DFT results

With PET-OMAD-S (machine-learned potential), we obtain for NbV2W3Mo6 (space group Cmmm, orthorhombic) a GH of 85.30 GPa, a Hill Young's modulus EH of 229.0 GPa, a polycrystalline Poisson's ratio ν (Hill average) of 0.343, an isotropic aggregate VP of 5.444 km/s, an isotropic aggregate VS of 2.664 km/s and a Debye temperature from elastic wave velocities of 359.4 K. With PET-OMat-S (machine-learned potential), we obtain for Pb4Sn4Se2Te3S3 (space group Pm, monoclinic) a GH of 15.07 GPa, a Hill Young's modulus EH of 38.31 GPa, a highest zone-center phonon frequency of the computed cell of 205.8 cm⁻¹, a mixing energy relative to Pb2Sn2SeTe3 and Pb2Sn2SeS3 in the R3m structure of 29.33 meV atom⁻¹, a polycrystalline Poisson's ratio ν (Hill average) of 0.271 and an isotropic aggregate VP of 2.728 km/s. With PET-MAD-S 1.6 (machine-learned potential), we obtain for Pb2Sn2SeTe3 (space group C2/m) a GH of 21.16 GPa, a Hill Young's modulus EH of 54.08 GPa, a polycrystalline Poisson's ratio ν (Hill average) of 0.278, an isotropic aggregate VP of 3.110 km/s, an isotropic aggregate VS of 1.724 km/s and a Debye temperature from elastic wave velocities of 179.2 K. With PBEsol, we obtain for Hf2CuGa2 (space group P4/mbm, tetragonal) a GH of 72.81 GPa, a Hill Young's modulus EH of 185.6 GPa, an elastic stiffness coefficient c11 of 187.1 GPa, an elastic stiffness coefficient c12 of 126.7 GPa, an elastic stiffness coefficient c13 of 96.76 GPa and an elastic stiffness coefficient c33 of 219.9 GPa. Calculations on TaMoO4 (space group I41md, tetragonal) with PET-OMat-S (machine-learned potential) (remark: doubtful: it relaxed to a cell whose proportions differ from the given one's by over 8%) yield a GH of 84.06 GPa, a Hill Young's modulus EH of 221.6 GPa, an elastic stiffness coefficient c11 of 427.9 GPa, an elastic stiffness coefficient c12 of 24.42 GPa, an elastic stiffness coefficient c13 of 140.8 GPa and an elastic stiffness coefficient c33 of 363.5 GPa. With PET-MAD-S 1.6 (machine-learned potential), we obtain for ZnCd5Se3S3 (space group Pm, monoclinic) a GH of 17.32 GPa, a Hill Young's modulus EH of 47.10 GPa, a highest zone-center phonon frequency of the computed cell of 300.8 cm⁻¹, a polycrystalline Poisson's ratio ν (Hill average) of 0.360, an isotropic aggregate VP of 3.929 km/s and an isotropic aggregate VS of 1.839 km/s. With SevenNet-0 (machine-learned potential), we obtain for V5IrGa2 (space group I4/mmm, tetragonal) (remark: doubtful: it relaxed to a cell whose proportions differ from the given one's by over 8%) a GH of 36.74 GPa, a Hill Young's modulus EH of 103.6 GPa, an elastic stiffness coefficient c11 of 248.9 GPa, an elastic stiffness coefficient c12 of 150.7 GPa, an elastic stiffness coefficient c13 of 177.6 GPa and an elastic stiffness coefficient c33 of 228.3 GPa. With MACE-MPA-0 (machine-learned potential), we obtain for Hf2ZrRu3Ge2Si (space group Amm2, orthorhombic) a GH of 89.51 GPa, a Hill Young's modulus EH of 235.6 GPa, a highest zone-center phonon frequency of the computed cell of 386.6 cm⁻¹, a polycrystalline Poisson's ratio ν (Hill average) of 0.316, an isotropic aggregate VP of 5.618 km/s and an isotropic aggregate VS of 2.913 km/s. Calculations on In2Al2PSb3 (space group Cmm2) with MACE-MPA-0 (machine-learned potential) yield a GH of 22.85 GPa, a Hill Young's modulus EH of 59.71 GPa, a highest zone-center phonon frequency of the computed cell of 351.1 cm⁻¹, a polycrystalline Poisson's ratio ν (Hill average) of 0.307, a calculated Vickers hardness (empirical relation) of 3.450 GPa and an isotropic aggregate VP of 4.180 km/s. Calculations on Ta5Mo (space group P-3m1) with PET-OMat-S (machine-learned potential) yield a GH of 39.10 GPa, a Hill Young's modulus EH of 109.9 GPa, an elastic stiffness coefficient c11 of 241.9 GPa, an elastic stiffness coefficient c12 of 172.7 GPa, an elastic stiffness coefficient c13 of 168.7 GPa and an elastic stiffness coefficient c33 of 237.9 GPa. With MACE-MPA-0 (machine-learned potential), we obtain for BaSr2Zn3O6 (space group C2, monoclinic) a GH of 29.13 GPa, a Hill Young's modulus EH of 78.18 GPa, a highest zone-center phonon frequency of the computed cell of 559.6 cm⁻¹, a mixing energy relative to BaZnO2 and SrZnO2 in the P3121 structure of 1.084 meV atom⁻¹, a polycrystalline Poisson's ratio ν (Hill average) of 0.342 and an isotropic aggregate VP of 4.879 km/s. With SevenNet-l3i5 (machine-learned potential), we obtain for Rh4Cu3NiAl4 (space group Amm2) a GH of 19.74 GPa, a Hill Young's modulus EH of 54.68 GPa, a highest zone-center phonon frequency of the computed cell of 412.9 cm⁻¹, a polycrystalline Poisson's ratio ν (Hill average) of 0.385, an isotropic aggregate VP of 3.968 km/s and an isotropic aggregate VS of 1.717 km/s. With PET-OMat-S (machine-learned potential), we obtain for Ti2Al3 (space group P4/m) a GH of 70.58 GPa, a Hill Young's modulus EH of 173.2 GPa, an elastic stiffness coefficient c11 of 183.1 GPa, an elastic stiffness coefficient c12 of 51.63 GPa, an elastic stiffness coefficient c13 of 82.22 GPa and an elastic stiffness coefficient c33 of 152.7 GPa. With MACE-MPA-0 (machine-learned potential), we obtain for Hf2AsP (space group R-3m, rhombohedral) a GH of 67.26 GPa, a Hill Young's modulus EH of 170.9 GPa, an elastic stiffness coefficient c11 of 216.7 GPa, an elastic stiffness coefficient c12 of 62.77 GPa, an elastic stiffness coefficient c13 of 94.36 GPa and an elastic stiffness coefficient c33 of 180.4 GPa. Calculations on GaAlAsSb (space group Pmc21, orthorhombic) with PET-OMat-S (machine-learned potential) yield a GH of 31.96 GPa, a Hill Young's modulus EH of 79.94 GPa, a polycrystalline Poisson's ratio ν (Hill average) of 0.251, a calculated Vickers hardness (empirical relation) of 4.825 GPa, an isotropic aggregate VP of 4.599 km/s and an isotropic aggregate VS of 2.653 km/s. With MEAM (force field), we obtain for Co4Cu (space group I4/m, tetragonal) a GH of 71.68 GPa, a Hill Young's modulus EH of 188.3 GPa, an elastic stiffness coefficient c11 of 277.6 GPa, an elastic stiffness coefficient c12 of 137.3 GPa, an elastic stiffness coefficient c13 of 129.3 GPa and an elastic stiffness coefficient c33 of 196.3 GPa. Calculations on CsCa2O6I (space group R3, rhombohedral) with SevenNet-0 (machine-learned potential) yield a GH of 28.72 GPa, a Hill Young's modulus EH of 75.37 GPa, an elastic stiffness coefficient c11 of 113.9 GPa, an elastic stiffness coefficient c12 of 51.13 GPa, an elastic stiffness coefficient c13 of 41.08 GPa and an elastic stiffness coefficient c33 of 108.6 GPa. With SevenNet-l3i5 (machine-learned potential), we obtain for Ta2AlC (space group R3m, rhombohedral) a GH of 64.08 GPa, a Hill Young's modulus EH of 171.6 GPa, an elastic stiffness coefficient c11 of 254.2 GPa, an elastic stiffness coefficient c12 of 131.6 GPa, an elastic stiffness coefficient c13 of 137.0 GPa and an elastic stiffness coefficient c33 of 281.3 GPa. Measurements on Ta2AlC (211 MAX phase, P63/mmc) find a shear modulus of 121 GPa and a Young's modulus of 292 GPa. Calculations on Zr4Se7S (space group R3m, rhombohedral) with PBEsol yield a GH of 24.40 GPa, a Hill Young's modulus EH of 60.53 GPa, a mixing energy relative to ZrS2 and ZrSe2 in the Fd-3m structure of -0.103 meV atom⁻¹, a polycrystalline Poisson's ratio ν (Hill average) of 0.240, an isotropic aggregate VP of 3.659 km/s and an isotropic aggregate VS of 2.139 km/s. With PBEsol, we obtain for Cd3HgS3Te (space group Pmm2) a GH of 14.76 GPa, a Hill Young's modulus EH of 40.64 GPa and a polycrystalline Poisson's ratio ν (Hill average) of 0.377. Calculations on LiCrSe2 (space group R-3m, rhombohedral) with PBEsol yield a GH of 33.14 GPa, a Hill Young's modulus EH of 82.93 GPa, an elastic stiffness coefficient c11 of 123.4 GPa, an elastic stiffness coefficient c12 of 34.75 GPa, an elastic stiffness coefficient c13 of 30.97 GPa and an elastic stiffness coefficient c33 of 74.76 GPa. Calculations on HfPdAgIn (space group F-43m) with PET-OMAD-S (machine-learned potential) yield a GH of 33.56 GPa, a Hill Young's modulus EH of 92.84 GPa, an elastic stiffness coefficient c11 of 147.4 GPa, an elastic stiffness coefficient c12 of 125.3 GPa, an elastic stiffness coefficient c44 of 67.57 GPa and a polycrystalline Poisson's ratio ν (Hill average) of 0.383. With HSE06, we obtain for delafossite copper indium oxide a GH of 41.04 GPa, a Hill Young's modulus EH of 112.0 GPa, an elastic stiffness coefficient c11 of 193.9 GPa, an elastic stiffness coefficient c12 of 80.18 GPa, an elastic stiffness coefficient c13 of 102.1 GPa and an elastic stiffness coefficient c33 of 344.0 GPa. Calculations on CsRbLiCdF6 (space group F-43m) with SevenNet-0 (machine-learned potential) yield a GH of 8.41 GPa, a Hill Young's modulus EH of 23.24 GPa, a highest zone-center phonon frequency of the computed cell of 329.3 cm⁻¹, a polycrystalline Poisson's ratio ν (Hill average) of 0.382, an isotropic aggregate VP of 3.142 km/s and an isotropic aggregate VS of 1.371 km/s. With PET-OMat-S (machine-learned potential), we obtain for ZrTi3Fe2As3 (space group Amm2) a GH of 75.01 GPa, a Hill Young's modulus EH of 190.3 GPa, a highest zone-center phonon frequency of the computed cell of 339.8 cm⁻¹, a mixing energy relative to Ti4Fe2As3 and Zr4Fe2As3 in the Amm2 structure of -4.332 meV atom⁻¹, a polycrystalline Poisson's ratio ν (Hill average) of 0.268 and an isotropic aggregate VP of 5.862 km/s. Calculations on RhPt5 (space group Cmmm) with PET-MAD-S 1.6 (machine-learned potential) yield a GH of 51.22 GPa, a Hill Young's modulus EH of 142.5 GPa, a polycrystalline Poisson's ratio ν (Hill average) of 0.392, an isotropic aggregate VP of 3.816 km/s, an isotropic aggregate VS of 1.611 km/s and a Debye temperature from elastic wave velocities of 219.3 K. Calculations on CuPt3Co4O8 (space group R-3m, rhombohedral) with PET-OMAD-S (machine-learned potential) yield a GH of 99.33 GPa, a Hill Young's modulus EH of 261.9 GPa, an elastic stiffness coefficient c11 of 348.5 GPa, an elastic stiffness coefficient c12 of 131.6 GPa, an elastic stiffness coefficient c13 of 171.0 GPa and an elastic stiffness coefficient c33 of 611.4 GPa. Calculations on CoNi3 (space group R-3m, rhombohedral) with MACE-MPA-0 (machine-learned potential) yield a GH of 108.1 GPa, a Hill Young's modulus EH of 278.9 GPa, an elastic stiffness coefficient c11 of 316.7 GPa, an elastic stiffness coefficient c12 of 174.0 GPa, an elastic stiffness coefficient c44 of 142.7 GPa and a polycrystalline Poisson's ratio ν (Hill average) of 0.290. Calculations on TaW5Mo (space group Fmm2, orthorhombic) with EAM (force field) yield a GH of 135.4 GPa, a Hill Young's modulus EH of 350.9 GPa, a polycrystalline Poisson's ratio ν (Hill average) of 0.295, an isotropic aggregate VP of 5.144 km/s, an isotropic aggregate VS of 2.772 km/s and a Debye temperature from elastic wave velocities of 364.9 K. Calculations on Ca3Y3As2PS3 (space group Cm, monoclinic) with PBEsol yield a GH of 46.76 GPa, a Hill Young's modulus EH of 114.1 GPa, a highest zone-center phonon frequency of the computed cell of 274.9 cm⁻¹, a mixing energy relative to CaYAsS and CaYPS in the R3m structure of 1.067 meV atom⁻¹, a polycrystalline Poisson's ratio ν (Hill average) of 0.220 and an isotropic aggregate VP of 5.718 km/s. With SevenNet-l3i5 (machine-learned potential), we obtain for Hf2Pt12AlGa (space group I4/mmm) a GH of 68.09 GPa, a Hill Young's modulus EH of 184.7 GPa, a highest zone-center phonon frequency of the computed cell of 194.7 cm⁻¹, a mixing energy relative to HfPt6Ga and HfPt6Al in the P4/mmm structure of 0.143 meV atom⁻¹, a polycrystalline Poisson's ratio ν (Hill average) of 0.356 and an isotropic aggregate VP of 4.084 km/s. With PET-OMAD-S (machine-learned potential), we obtain for Hf2Al (space group P63/mmc) a GH of 59.66 GPa, a Hill Young's modulus EH of 151.4 GPa, an elastic stiffness coefficient c11 of 195.2 GPa, an elastic stiffness coefficient c12 of 95.21 GPa, an elastic stiffness coefficient c13 of 44.51 GPa and an elastic stiffness coefficient c33 of 225.8 GPa.